Computed values

| Formula | Space group | Case | Method | Surface energy of the most stable (100) termination in the Mg-rich limit [J/m^2] |
|---|---|---|---|---|
| MgZrAs2 | P63mc | face: (1 0 0), rich: Mg | DFT-r2SCAN | 0.83 |